First-principles data

FrCs3CuBr3 in Amm2 by vdW-DF2 -> E_mix (ref. Fr4CuBr3 and Cs4CuBr3, both Cmmm) 0.258 meV/atom